Calculated properties

tetragonal CuIn2 (P4/mmm); r²SCAN; D(E) averaged from about 0.2 eV below to about 0.2 eV above EF: 0.332 states/eV per atom; average Fermi velocity: 11.97 10⁵ m/s; free-carrier plasma energy averaged over all directions: 8.363 eV; basal-plane Drude plasma energy ħω_p: 7.962 eV; bare c-axis plasma frequency ωp,c: 9.113 eV; product of resistivity and electron mean free path, averaged over directions: 9.459 10⁻¹⁶ Ω m²
orthorhombic Mo2NbSi6 (C222), -2% equibiaxial strain in (001); LDA; D(E) averaged from about 0.2 eV below to about 0.2 eV above EF: 0.305 states/eV per atom
HfV2Si6 (C222); r2SCAN+SOC; D(E) averaged from about 0.2 eV below to about 0.2 eV above EF: 0.282 states/eV per atom
PdNb2S4Se2 (C2/m), -0.5% uniaxial strain along [010]; HSE12s; D(E) averaged from about 0.2 eV below to about 0.2 eV above EF: 0.144 states/eV per atom
Sn2GeSi (Fmm2), -1% biaxial strain in the (100) plane; r²SCAN; D(E) averaged from about 0.2 eV below to about 0.2 eV above EF: 0.073 states/eV per atom; energy relative to the unstrained structure: 1.960 meV atom⁻¹; average in-plane stress (tensile positive): -1.022 GPa
orthorhombic ordered Mo0.25W0.75 (Immm); HSEsol; D(E) averaged from about 0.2 eV below to about 0.2 eV above EF: 0.348 states/eV per atom; average Fermi velocity: 8.741 10⁵ m/s
tetragonal Ca2La2Ru (P4/mmm); mBEEF; D(E) averaged from about 0.2 eV below to about 0.2 eV above EF: 0.899 states/eV per atom
orthorhombic Mo4NbSi (Amm2), uniaxial ε_[001] = +2%, ε⊥ = 0; PBEsol; D(E) averaged from about 0.2 eV below to about 0.2 eV above EF: 0.824 states/eV per atom; energy relative to the unstrained structure: 6.500 meV atom⁻¹; uniaxial stress (+ tensile, − compressive): 6.719 GPa
orthorhombic Au5Ti (Cmmm), at p = 10 GPa; r²SCAN; D(E) averaged from about 0.2 eV below to about 0.2 eV above EF: 0.531 states/eV per atom; spin polarization ratio near the Fermi energy: 25.51 %; maximum local spin moment: 0.752 μ_B
MgTi2Rh (P4mm), at 6 GPa; PBEsol+SOC; D(E) averaged from about 0.2 eV below to about 0.2 eV above EF: 0.461 states/eV per atom
cubic CoGaIrZn (F-43m); PBEsol+SOC; D(E) averaged from about 0.2 eV below to about 0.2 eV above EF: 0.457 states/eV per atom
Ta4MoW5 (P4/mmm); MS1; D(E) averaged from about 0.2 eV below to about 0.2 eV above EF: 0.495 states/eV per atom
tetragonal LaNiZn (P4/nmm); WC; D(E) averaged from about 0.2 eV below to about 0.2 eV above EF: 0.730 states/eV per atom
orthorhombic ordered Ti0.5Zr1.5Ga (Fmm2), with the lattice vectors of HfZr3Ga2; SCAN; D(E) averaged from about 0.2 eV below to about 0.2 eV above EF: 1.069 states/eV per atom
trigonal ordered Sn0.25Si0.25Ge0.5 (P3m1), at p = 1.5 GPa; HSE06; D(E) averaged from about 0.2 eV below to about 0.2 eV above EF: 0.012 states/eV per atom
B1 CTa, under +0.75% shear between [001] and [110]; HSE06; D(E) averaged from about 0.2 eV below to about 0.2 eV above EF: 0.257 states/eV per atom; average Fermi velocity: 11.66 10⁵ m/s; energy relative to the unstrained structure: 0.397 meV atom⁻¹; shear stress σs: 1.577 GPa
tetragonal Al2Co2Ti (I4/mmm), at p = 2 GPa; PBEsol; D(E) averaged from about 0.2 eV below to about 0.2 eV above EF: 0.832 states/eV per atom; spin polarization ratio near the Fermi energy: -17.94 %; maximum local spin moment: 1.304 μ_B
orthorhombic Ru2Y2Zn (Immm), under +3.6% shear between [010] and [100]; HSEsol; D(E) averaged from about 0.2 eV below to about 0.2 eV above EF: 0.440 states/eV per atom; energy relative to the unstrained structure: 3.609 meV atom⁻¹; shear stress σs: 1.652 GPa
rhombohedral Al3As5BSb (R3m); MGGAC; D(E) averaged from about 0.2 eV below to about 0.2 eV above EF: 0.322 states/eV per atom
tetragonal MgPd2Pt (P4/mmm), -2% equibiaxial strain in (001); PBEsol; D(E) averaged from about 0.2 eV below to about 0.2 eV above EF: 0.983 states/eV per atom; average Fermi velocity: 3.847 10⁵ m/s; average in-plane stress (tensile positive): -3.430 GPa
tetragonal CaGa2NiRh (I-4m2); r²SCAN; D(E) averaged from about 0.2 eV below to about 0.2 eV above EF: 0.406 states/eV per atom; free-carrier plasma energy averaged over all directions: 4.604 eV; basal-plane Drude plasma energy ħω_p: 4.192 eV; product of resistivity and electron mean free path, averaged over directions: 14.52 10⁻¹⁶ Ω m²; (ρλ)_ab: 16.51 10⁻¹⁶ Ω m²
LaAu2Zn2 (I4/mmm), +1.5% uniaxial strain along [001]; r²SCAN; D(E) averaged from about 0.2 eV below to about 0.2 eV above EF: 0.560 states/eV per atom
tetragonal GaIn2Zr (I4/mmm); r²SCAN; D(E) averaged from about 0.2 eV below to about 0.2 eV above EF: 0.285 states/eV per atom; average Fermi velocity: 7.678 10⁵ m/s; free-carrier plasma energy averaged over all directions: 4.852 eV; basal-plane Drude plasma energy ħω_p: 4.981 eV; bare c-axis plasma frequency ωp,c: 4.582 eV; product of resistivity and electron mean free path, averaged over directions: 17.86 10⁻¹⁶ Ω m²
Y2TiNbGe2 (P-4m2), on the lattice of Sc2TiNbGe2; WC; D(E) averaged from about 0.2 eV below to about 0.2 eV above EF: 0.930 states/eV per atom; maximum local spin moment: 0.001 μ_B